Calculated properties

[ωB97M-V//ωB97X-D3(BJ)] product complex of the vapor-phase ligand redistribution SnCl4 + Al(CH3)3 → Sn(CH3)Cl3 + Al(CH3)2Cl, spin-zero state (remark: not checked against measurements): relative enthalpy ΔH at 298 K (isolated reactants taken as zero) = -157.4 kJ/mol
[r2SCAN] amorphous In-Ga-Zn-O (In:Ga:Zn = 1:3:6), O atom (bonded to 3 Ga; 2.87 Å from the defect) at an O vacancy holding one H (charge -1; as H on metal; the missing O was bonded to 2 Ga and 2 Zn; nearest metals Ga at 1.8 Å, Ga at 2.2 Å, Zn at 2.4 Å, Zn at 2.6 Å and Zn at 2.9 Å) (remark: such values missed their lab check; a learned potential made the glass; metals trap two of the electrons, and in HSE06 such forms are almost never as stable as charge +1): C_Q(¹⁷O) = 6.02 MHz, electric field gradient asymmetry parameter = 0.32
[B2GP-PLYP-D3(BJ)//ωB97X-D3(BJ)] gaseous GaF3, name: gallium trifluoride: VIE = 14.90 eV
[PBE0-D3(BJ)//ωB97X-D3(BJ)] gaseous Zr(NEtMe)3, name: tris(ethylmethylamido)zirconium (remark: not checked against measurements; more diffuse functions might bind the anion more): EA_ad = 0.07 eV, anion vertical detachment energy = 0.08 eV
[PBE0-D3(BJ)//ωB97X-D3(BJ)] the gas-phase dissociative electron attachment e⁻ + MoO2(NH2) → MoO2 + NH2⁻ (remark: not checked against measurements): thermochemical threshold at 0 K = 3.59 eV
[LDA] polar orthorhombic (Pca21) HfO2 with In on 6.25% of the cation sites and compensating vacancies on 1.56% of the O sites, (111) film at -2% biaxial strain, one quasi-random Hf30In2O63 cell (remark: not checked against measurements): theoretical bandgap energy (counting any defect levels) = 3.5 eV
[B2GP-PLYP-D3(BJ)//ωB97X-D3(BJ)] gas-phase dissociative ionization e⁻ + Ru(chd)(CO)2 → Ru(CO)2 + chd⁺ + 2 e⁻, chd: 1,3-cyclohexadiene (remark: not checked against measurements): thermochemical threshold at 0 K = 10.92 eV
[LC-ωPBE-D3(BJ)/SMD//B3LYP-D4] H3PO4-induced splitting of Si(OH)3-OSiF3 (SiO2 model cluster) at its Si–O bond under aqueous conditions, 3 additional explicit water molecules, 1 M etchant, associative mechanism (remark: this method missed its lab check; the change with temperature is unreliable): log10 of the Eyring rate constant per bond (s⁻¹) at 80 °C and 1 M etchant = 0.8, log10 of the Eyring rate constant per bond (s⁻¹) at 160 °C and 1 M etchant = 0.9
[DD-PBE0] substitutional N at the O site in amorphous InGaZnO4, O site originally coordinated by Ga (2.02 Å) and three In (2.11, 2.16 and 2.29 Å) (remark: a learned potential made the glass; not checked against measurements, and a related check on crystals missed; a single hole may be bound too weakly; one site in one model; includes a lasting rearrangement of the glass): donor ionization energy (+1/0) = 1.16 eV, (+1/0) level relative to the valence band maximum = 2.44 eV
[RPBE//rev-vdW-DF2] cyclo[CH2CH2CH2CHCHCH] adsorbed on Cu(111) (remark: the same calculation in rev-vdW-DF2 missed its lab check): E_f (vs. CH4(g), H2(g)) = 7.47 eV
[r2SCAN ΔSCF on r2SCAN+rVV10 geometries] bare C54-TiSi2(001), surface Ti atom (bonded to 8 Si, and to F of the adsorbate; 0.1 Å above the adsorbate-free surface's top heavy atom; one of 2 alike) beside reacted F2 (split into 2 × F (on Ti)), coverage 0.64 per nm² (remark: its lab check passed, but had no case like this; the thin slab distorts; the surface is metastable, as it has a lower form; its calibration, in a metal, may not carry over; other products may be lower): BE(Ti 2p3/2) relative to the Fermi edge with single-line experimental calibration = 454.52 eV
[optB88-vdW on rev-vdW-DF2 geometries] bare anatase TiO2(101), ordered monolayer of the phosphonic acid C11H25O4P (R-PO(OH)2 → RPO3H* + H*, R = 11-hydroxyundecyl, H* on a surface anion), 3.45 molecules per nm², 2 per cell (remark: this kind of calculation missed its lab check; such changes were mostly too negative): ΔWF upon coating (vacuum-level offset, band bending not included) = -1.66 eV
[HSE06 ΔSCF on r2SCAN+rVV10 geometries] hydroxylated α-Al2O3(0001), with 15.3 bridging OH per nm², C atom (bonded to 3 H and Al; one of 2 alike) of intact adsorbed AlMe2(OiPr), coverage 0.73 per nm² (remark: not checked against measurements): C 1s binding energy shift relative to C bonded to 3 H and Al in gas-phase AlMe2(OiPr) = -2.13 eV
[ωB97X-D3(BJ)] insertion AlH(CH3)2(g) + SiCl2(g) → AlH(SiCl2CH3)(CH3)(g): first reactant's reacting Al–C bond length = 1.95 angstrom, Al–C Mayer bond order in the first reactant (reacting bond) = 1.06, atomic charge of Al in the first reactant from Hirshfeld population analysis = 0.55 e
[r2SCAN] amorphous InGaO_x (In/Ga = 1/1), O atom (bonded to 4 In; 3.67 Å from the defect) at an O vacancy (charge 0; the missing O was bonded to 4 In; nearest metals In at 1.7 Å, In at 2.1 Å, In at 2.5 Å, In at 2.6 Å and Ga at 3.8 Å) (remark: such values missed their lab check; a learned potential made the glass; includes a lasting rearrangement of the glass): C_Q(¹⁷O) = 1.92 MHz, electric field gradient asymmetry parameter = 0.46
[rev-vdW-DF2] OH adsorbed on Si-terminated tetragonal WSi2(112), supercell area of 1.24 nm² (remark: the surface itself rearranges): φ (coverage 7.2 nm⁻²) = 3.96 eV, Bader net charge per adsorbed species (mean) at 7.2/nm² = -0.82 e, φ (coverage 9.6 nm⁻²) = 4.09 eV, Bader net charge per adsorbed species (mean) at 9.6/nm² = -0.83 e, φ (coverage 12.1 nm⁻²) = 4.20 eV, Bader net charge per adsorbed species (mean) at 12.1/nm² = -0.82 e
[B2GP-PLYP-D3(BJ)//ωB97X-D3(BJ)] the gas-phase ion-pair formation e⁻ + NHtBu → NtBu⁺ (rearranged) + H⁻ + e⁻, parent molecule: tert-butylaminyl radical (remark: not checked against measurements): thermochemical threshold at 0 K = 9.07 eV
[r2SCAN+rVV10] Al(100) slab, initially bare, with F surface coverage of 25.1 atoms per square nanometre, 1.27 nm² supercell (remark: a rebuilt layer, which a real surface needn't reach; from a provisional projection): ICOHP_avg before modification (unbroken backbonds to Al neighbors, lifted surface Al coordinated to 6 added F) = -2.58 eV, average ICOHP per intact back bond to Al on the modified surface (raised surface Al coordinated by 6 added F) = -0.75 eV
[rev-vdW-DF2] SiI3OC(CH3)(CHC(CH3)(O)) surface species on Co/Si-terminated CoSi2(110) (remark: a lower, chelated state may have been missed): shortest interfacial C–Co bond, adsorbate C to surface Co = 2.16 angstrom, shortest interfacial O–Si bond, adsorbate O to surface Si = 1.73 angstrom, shortest interfacial C–Si bond, adsorbate C to surface Si = 1.97 angstrom, shortest interfacial I–Co bond, adsorbate I to surface Co = 2.65 angstrom, d_max(C-C) within the adsorbate = 1.52 angstrom, longest C-O bond length in the adsorbate = 1.45 angstrom
[LAK + Boltzmann transport with a constant mean free path] LaAuSn (P63mc), structure optimized with r2SCAN (remark: the same calculation in r2SCAN missed its lab check; its Fermi surface is small, so slight doping could change this greatly): apparent carrier density 1/(e·abs(⟨R_H⟩)) at 295 K = 0.114 ×10²² cm⁻³, Hall mobility μ_H at 295 K per nanometer of mean free path = 2.35 cm²/Vs
[PBEsol] Mo (Im-3m), [1-10]-oriented step edge on the (110) face, unreconstructed, monatomic step, from vicinal (7 7 -2), terrace width 10.9 Å: step relaxation energy per period (unrelaxed minus relaxed) = 334 meV, excess broken bonds over the flat terrace per repeat unit of the step edge (bond length ≤ 3.25 Å) = 4, repeat distance along the step = 4.42 angstrom, height difference between adjacent terraces = 2.21 angstrom
[r2SCAN + Boltzmann transport with a constant mean free path] Hf5Sn4 (P63/mcm), structure optimized with r2SCAN (remark: this method missed its lab check; the bands' parts of the mean Hall coefficient nearly cancel, so unequal scattering could change even its sign; so anisotropic that a polycrystal's value can lie far from the mean): ordinary R_H at 295 K (H ∥ a, low-field limit, negative if electron-like) = 3.40 ×10⁻¹⁰ m³/C, R_H (ordinary, B → 0, B ∥ c, T = 295 K, negative if electron-like) = 3.25 ×10⁻¹⁰ m³/C, directional mean of the ordinary Hall coefficient for ω_cτ ≪ 1 at 295 K (R_H < 0 for electrons) = 3.35 ×10⁻¹⁰ m³/C
[r2SCAN+rVV10] NO/monoclinic ZrO2(-111) adsorption system, bare surface, molecular adsorption, coverage 0.75 nm⁻² (remark: not checked against measurements): adsorption energy E_ads (negative = exothermic) = -0.54 eV
[r2SCAN+rVV10] tetragonal (P42/nmc) Hf0.5Zr0.5O2:Zn with Zn at a cation-site fraction of 3.12% and compensating V_O at an O-site fraction of 1.56%, no applied stress, one SQS realization with cell contents Zr16Hf15ZnO63 (remark: this method missed its lab check; functionals disagree widely): mean strain-clamped static permittivity, electronic plus ionic = 55.2, lowest principal low-frequency permittivity at constant strain, electronic plus ionic = 19.0, intermediate principal static κ at fixed strain = 70.9, largest principal static dielectric constant at fixed strain = 75.7
[DD-RSH-CAM] Si2CN4 (Aea2), B_N center, site 8b, first coordination shell 1 × C, average site–C distance 1.21 Å: PL FWHM (300 K, hole capture, initial charge 0) = 1.03 eV
[optB88-vdW//rev-vdW-DF2] CHCCC on Ru(0001) (remark: the same calculation in rev-vdW-DF2 missed its lab check): E_f (vs. CH4(g), H2(g)) = 5.15 eV
[ωB97M-V/C-PCM//B3LYP-D4] the aqueous cleavage of the Si-N bond of Si(OH)3-NH2 (a cluster model of silicon nitride) by H3PO4, 1 further explicit water, etchant at 1 mol/L, associative path (remark: this method missed its lab check): ΔG(separated reactants → reactant complex) at 25 °C = -10.7 kJ/mol, relative Gibbs energy of TS1 (Si-O formation, 25 °C, separated reactants taken as zero) = -1.7 kJ/mol, relative Gibbs energy of the intermediate adduct (25 °C, separated reactants taken as zero) = -39.9 kJ/mol, relative Gibbs energy of TS2 (Si-N cleavage and H transfer, 25 °C, separated reactants = 0) = -22.3 kJ/mol, Gibbs free energy change from the separated reactants to the product complex at 25 °C = -78.5 kJ/mol
[LAK on r2SCAN+rVV10 geometries] 2H-WS2:As (P63/mmc, [As] = 3.7×10²⁰ cm⁻³, 1% of S sites), layered bulk, periodic dopants (q = 0), undoped r2SCAN+rVV10 cell, w/o SOC (remark: the same calculation in HSE06 missed its lab check): rigid-band optical mass of the undoped host at the same hole density = 0.692 mₑ, unscreened free-carrier plasma energy from rigid emptying of the undoped host's valence bands to the same hole concentration = 0.856 eV
[ωB97M-V//ωB97X-D3(BJ)] gaseous HfCl4(thf), name: tetrachloro(tetrahydrofuran)hafnium: E(cation, optimized) − E(cation, neutral geometry) = -1.16 eV, energy change of the anion on relaxation from the neutral geometry = -0.43 eV
[optB88-vdW//rev-vdW-DF2] the reaction SiCl2SiCl3* → SiCl3* + SiCl2* on Si-terminated IrSi(011) (axes b < a < c) (remark: the same calculation in rev-vdW-DF2 missed its lab check; the barrier may be too low, as DFT didn't follow the whole path): activation energy (E_a) relative to the adsorbed reactant state = 0.32 eV
[ωB97M(2)//PBE0-D3(BJ)] gas-phase reaction SiCl4 + HF → SiFCl3 + HCl (remark: not checked against measurements; the barrier from the reactants' complex may be much higher): enthalpy of activation at 298 K (one step, relative to separated reactants) = 127.7 kJ/mol
[r2SCAN] CaSi2 (R-3m), Cl_i center (remark: a host atom left its site as it relaxed): relaxation volume in a 192-site supercell = 26.2 Å3, d_min(defect–Ca) = 2.51 angstrom, net atomic charge of the Cl defect atom from Bader analysis = -0.84 e